DFT results

crystal, system, method, shortest bond from adsorbate Mo to surface Mo [Å]
molybdenum adatom on Mo(110) with preadsorbed iodine at an areal density of 6.2 I atoms/nm², A = 1.12 nm², rev-vdW-DF2, 2.38